formula	symmetry	case	theory	remark	result
H/Ge(110) (H-capped everywhere but the reacting site)	-	band of the symmetric Si-Cl stretch of Cl bonded to Si (one mode per cell) at the reacting site after the step SiH2Cl2(g) → SiHCl2* + H* (at two bonded surface atoms (bare Ge and bare Ge)), 1.4 nm² supercell	r2SCAN+rVV10	the product may have lower forms	mean length of the stretching bonds 2.056 Å; Cartesian force constant between the bond's two atoms (along the bond) 14.4 eV/Å²; share of the named motion in the band 75 %
L12 Cu3Au	Pm-3m, no. 221	Fuchs–Sondheimer p = 0, no grain-boundary scattering, averaged over orientations	PBEsol + a Boltzmann size-effect model	not checked against measurements; its bulk resistivity comes from a calculation that missed its lab check	thin-film resistivity at 295 K (5 nm thick) 11.3 μΩ cm; thin-film resistivity at 295 K (10 nm thick) 7.56 μΩ cm; thin-film resistivity at 295 K (20 nm thick) 5.45 μΩ cm; thin-film resistivity at 295 K (50 nm thick) 4.04 μΩ cm
gas-phase dissociative electron attachment e⁻ + ZnMe(O2CH) → Zn(O2CH) + CH3⁻	-	-	ωB97M-V//ωB97X-D3(BJ)	not checked against measurements	thermochemical threshold energy at 0 K 3.11 eV
rutile TiO2	P42/mnm	Ge on Ti's site	DD-RSH-CAM	a charge may not be stable	emission width at 300 K (electron capture at charge +1) 0.79 eV
single Ir adatom at an Si-substituted B-type step of Ir(111), with every second edge atom replaced by Si	-	-	transition-state theory on RPBE with r2SCAN+rVV10's prefactor	the same calculation in r2SCAN+rVV10 missed its lab check on barriers; the adatom is metastable, as it's lower once it enters or rearranges the surface; the added element's arrangement is assumed	rate per path of descending the step by a hop (25 °C) 690 s⁻¹; rate per path of descending the step by a hop (100 °C) 57000 s⁻¹; rate per path of descending the step by a hop (250 °C) 8.6e+06 s⁻¹; rate per path of descending the step by a hop (400 °C) 1.4e+08 s⁻¹
(101) surface of α-cristobalite SiO2 with an areal chlorine density of 4.9 nm⁻²	-	reaction SiMe3(NMe2) → SiMe3* + NMe2* (opening one of the surface's Si-O bonds; SiMe3(NMe2) = (dimethylamino)trimethylsilane), lateral cell area 1.63 nm², under 10 Pa of gas	transition-state theory on rev-vdW-DF2//r2SCAN+rVV10	this method missed its lab check on sticking probabilities; the product can fall back, so it assumes a further step that takes 1 s; with estimated vibrations	log10 of the net rate per site in s⁻¹, ignoring competing reactions (150 °C) -44.1; log10 of the net rate per site in s⁻¹, ignoring competing reactions (250 °C) -38.8; log10 of the net rate per site in s⁻¹, ignoring competing reactions (350 °C) -35.2; log10 of the net rate per site in s⁻¹, ignoring competing reactions (450 °C) -32.5
the gas-phase dissociative ionization e⁻ + SiF3(NCO) → SiF2(NCO)⁺ + F + 2 e⁻	-	-	B2GP-PLYP-D3(BJ)//ωB97X-D3(BJ)	not checked against measurements	thermochemical threshold energy at 0 K 15.18 eV
OH-terminated amorphous HfO2 (6.7 OH nm⁻²)	-	(1,3-cyclohexadiene)(p-cymene)ruthenium adsorbed, lateral cell area 1.19 nm², under 10 Pa of gas	transition-state theory on HSE06-D3(BJ)//r2SCAN+rVV10	not checked against measurements; one patch of a glass that a learned potential made	log10 of the equilibrium fractional coverage by the intact molecule, ignoring reactions (250 °C) 0.0
stack of HfO2/SiO2 on Si0.75Ge0.25(001) strained to Si	-	interface 2, the first interface of SiO2 with HfO2	HISS	one small model of the interface; the alloy is an ordered stand-in; the same calculation in HSE06 missed its lab check	valence band offset (VBM of amorphous SiO2 less that of amorphous HfO2) -0.39 eV; conduction band offset (CBM of amorphous HfO2 less that of amorphous SiO2) -1.79 eV
gaseous HfH(NMe2)2⁺	-	cation of: bis(dimethylamido)hydridohafnium	ωB97M-V//ωB97X-D3(BJ)	-	ground-state spin multiplicity 1
wz-AlN with a cation-site Ga concentration of 8.33%	-	stress-free, single Al44Ga4N48 special quasirandom structure, collective polarization reversal through the hexagonal-BN-like intermediate	DFT (PBEsol)	not checked against measurements	switching barrier 224.4 meV per formula unit; energy of the reversed state relative to the start, with the dopants left in place 0.0 meV per formula unit
amorphous gallium zinc oxide (Ga:Zn = 1:1 in atomic ratio) with interstitial hydrogen	-	mean over samples, EF = Ec, versus ½H2	HISS	a learned potential made the glass; the activation energy is too high, to judge by measurements	lowest formation energy plus long-range migration barrier (charge +1) 1.30 eV
bare TiN(100) surface	-	MoOF4 adsorbed on a full inhibitor layer of acetylacetone (enol) (bound by Hacac → C5H7O2* + ½ H2; 3.4 per nm²), less one molecule per cell,, 1.78 nm² surface unit cell	r2SCAN+rVV10	-	shortest distance from the molecule's F to the surface's Ti 1.98 Å; shortest distance from the molecule's O to the surface's Ti 1.81 Å; height of the precursor's Mo above the undisturbed layer's top heavy atom -2.1 Å; net Bader charge of the adsorbed molecule -1.66 e
bare W(110) slab	-	reaction Hf(MeCp)2Me(OMe) → C14H19HfO* + H* (by C-H scission; Hf(MeCp)2Me(OMe) = methoxo(methyl)bis(methylcyclopentadienyl)hafnium) at a full inhibitor layer of butanal (bound by butanal → C4H7O* + ½ H2; 4.0 per nm²), 1.48 nm² surface unit cell	optB88-vdW//r2SCAN+rVV10	not checked against measurements	transition-state energy (relative to the separated reactants) 1.10 eV; activation barrier (from the adsorbed state) 2.05 eV; shift of the transition-state energy by the inhibitor (inhibited less uninhibited surface, each at its best site) 3.34 eV
non-crystalline In–Ga–Zn oxide with [In]:[Ga]:[Zn] = 1:1:2	-	In atom (bonded to 5 O at 2.06 to 2.34 Å), undefected host, quenched structure no. 5	r2SCAN with semicore states	such values missed their lab check, which had only other elements; a learned potential made the glass	quadrupole coupling C_Q of ¹¹⁵In -191 MHz
copper dialuminide	I4/mcm, no. 140	point defect Ir_{Al}	optB86b-vdW on r2SCAN geometries	not checked against measurements	solution energy (against bulk Ir and bulk Al) -0.18 eV
theta-alumina	-	point defect V_{O}, charge -1, spin 1/2, on the O site with 3 Al at a mean 1.79 Å, about Cs symmetry, nucleus: Al with 5 O at 1.89 to 2.07 Å, with the most spin	HSE06 hybrid DFT	-	quadrupole coupling eQVzz/h of ²⁷Al -5.94 MHz; field-gradient asymmetry η 0.85; net spin on the atom (in its Voronoi cell) 0.277 electrons; net s spin on the atom (in its PAW sphere) 0.083 electrons; net p spin on the atom (in its PAW sphere) 0.052 electrons; net d spin on the atom (in its PAW sphere) 0.007 electrons
4H-silicon carbide	-	point defect P_{C}, 4H, C(k) site, q = +1, defect concentration 1×10²⁰ cm⁻³, free-carrier scattering neglected, directionally averaged	HSE06 (partly with r2SCAN force constants) + T-matrix and Boltzmann transport	the same calculation in r2SCAN missed its lab check on dopants that give free carriers; the defect's scattering is probably a little low	lattice thermal conductivity at 300 K (free paths limited by boundaries to 20 nm) 27.3 W/(m K); lattice thermal conductivity at 300 K (free paths limited by boundaries to 100 nm) 64.5 W/(m K); lattice thermal conductivity at 300 K (free paths limited by boundaries to 1000 nm) 144 W/(m K)
MeNCH2 adsorbed on bare Cu(111)	-	molecular adsorption, coverage 1.14 nm⁻²	rev-vdW-DF2	-	shortest bond from adsorbate N to surface Cu 2.07 Å
pair of neutral Be and Co atoms in vacuum	-	lowest-energy electronic solution found, vs. two non-interacting atoms	scalar-relativistic LDA	not checked against measurements	interaction energy (0.1 Å apart) 7785.2 eV; interaction energy (0.125 Å apart) 5442.0 eV; interaction energy (0.15 Å apart) 3982.7 eV; interaction energy (0.2 Å apart) 2298.9 eV; interaction energy (0.25 Å apart) 1413.0 eV; interaction energy (0.3 Å apart) 914.4 eV
B2 ScCd	Pm-3m, no. 221	r2SCAN-relaxed structure	LAK + Boltzmann transport with a constant mean free path	the same calculation in r2SCAN missed its lab check	ordinary weak-field Hall coefficient at 295 K (negative if electron-like) 1.45 ×10⁻¹⁰ m³/C
solid Zr(C5H5)(NMe2)2Cl	-	hypothetical P21/c molecular crystal with 4 formula units in the primitive cell, packing taken from the Ti analog	PBE0-D4//rev-vdW-DF2	the same calculation in rev-vdW-DF2 missed its lab check on differences between like compounds	static sublimation energy (no vibrations) 84.0 kJ/mol; sublimation enthalpy at 298 K (estimated as the static energy minus 2RT) 79.0 kJ/mol; D4 dispersion part of the static sublimation energy 83.3 kJ/mol
SiMe3Cl adsorbed on θ-TaN(0001), with a full layer of NH in the places of the next N	-	molecular adsorption, coverage 1.12 nm⁻²	vdW-DF2	not checked against measurements; an idealized termination	adsorption energy (negative if bound) -0.44 eV
reaction Fe(C2H4)(CO)3(g) + e⁻ → Fe(CO)3(g) + C2H4⁺(g) + 2e⁻	-	-	B2GP-PLYP-D3(BJ)//ωB97X-D3(BJ)	not checked against measurements; a ground state's spin is unsure; spin-contaminated	thermochemical threshold energy at 0 K 11.12 eV
hydroxylated hexagonal La2O3(0001) (10.0 OH/nm²)	-	C atom (in C6H16HfN2; bonded to 2 H, N and C; one of 2 alike) of the adsorbed product of the step O-H* + O-Hf(NEtMe)3* → (O)2Hf(NEtMe)2* + HNEtMe (earlier: Hf(NEtMe)4 binds at O-H and loses NEtMe as HNEtMe), surface concentration Γ = 0.83 nm⁻²	r2SCAN ΔSCF on r2SCAN+rVV10 geometries	not checked against measurements; one of several forms of this termination; the surface is metastable, as it has a lower form; the product may have lower forms; a little less sure, as it converged slowly	core-level C 1s binding-energy shift (relative to C bonded to 2 H, N and C in gaseous Hf(NEtMe)4) -1.65 eV; final-state (screening) part of the C 1s shift (relative to C bonded to 2 H, N and C in gaseous Hf(NEtMe)4) -0.85 eV
rhodium	Fm-3m, no. 225	unsupported (100) film with a thickness of 1.14 nm, made, 6 atomic layers thick, top surface covered by an ordered hydrogen overlayer at 6.9 atoms nm⁻²	RPBE on rescaled r2SCAN geometries	not checked against measurements	adsorption energy per H atom (against ½ H2, negative if bound, without zero-point energy) -0.37 eV
reaction cyclo[C(CH2CH3)(O)CHCHCHCHCH]* → PhEt* + O* on Mo(110)	-	PhEt: ethylbenzene	optB88-vdW//rev-vdW-DF2	not checked against measurements	reaction energy (each species adsorbed separately) -1.85 eV
gallium nitride	P63mc, no. 186	Mn substituting for Ga at an a-type threading edge dislocation (TED), Burgers vector 1/3⟨11-20⟩, line along [0001], glide plane (1-100), core structure: 5/7 ring, one defect per 10.4 Å of line	r2SCAN meta-GGA	this method missed its lab check in Si	binding energy to the dislocation (positive if they attract, Fermi level 51% of the way up the gap, charge +1 at the core and -1 in the bulk) 1.46 eV; binding energy to the dislocation (positive if they attract, charge +1) 1.66 eV; binding energy to the dislocation (positive if they attract, charge 0) 0.93 eV; binding energy to the dislocation (positive if they attract, charge -1) 0.89 eV
Zn(Me-amd)(C2H5) adsorbed on Ni(111)	-	Me-amd: N,N'-dimethylacetamidinate	rev-vdW-DF2	some starts fell apart, so it may be short-lived	zero-point energy change on adsorption 0.01 eV; net Bader charge on the adsorbate -0.31 e; work function change on adsorption (one adsorbate per 0.85 nm²) -1.22 eV; highest harmonic wavenumber of the adsorbate 3026 cm-1
amorphous In-Zn mixed oxide with a molar In-to-Zn ratio of 1:3	-	In atom (bonded to 6 O; 3.65 Å from the defect) at an O vacancy holding one H (charge -1; as H on metal; the missing O was bonded to 2 In and 2 Zn; nearest metals Zn at 1.8 Å, In at 2.0 Å, In at 2.3 Å, Zn at 2.4 Å and Zn at 3.3 Å)	HSE06 on r2SCAN geometries	such values missed their lab check, which had only other elements; a learned potential made the glass; it may ionize in a larger cell; metals trap two of the electrons, and in HSE06 such forms are almost never as stable as charge +1	quadrupole coupling C_Q of ¹¹⁵In 117 MHz
the reaction W((CH3)3CN)2(N(CH3)2)2(g) + 2 SiH3CH3(g) → WSi2(s) + 2 CH3C(CH2)CH3(g) + 2 CH3NCH2(g) + 2 HCN(g) + 7 H2(g)	-	-	r2SCAN+rVV10//rev-vdW-DF2	this method missed its lab check, putting depositions too far uphill	electronic reaction energy 8.08 eV; reaction free energy with each gas at 1 bar (200 °C) 0.40 eV; reaction free energy with each gas at 1 bar (300 °C) -0.93 eV; reaction free energy with each gas at 1 bar (400 °C) -2.28 eV
O dangling bond (backed by one Si) with F in place of the O near the interface of SiO2 on Si(001) (model 3)	-	d_int = 5.4 Å (in a-SiO2, from interface #1)	HISS	one site in one model; not checked against measurements	passivation reaction energy (negative if exothermic) exchanging atoms with F2 molecules and O2 molecules (Fermi level at mid-gap of Si) -3.36 eV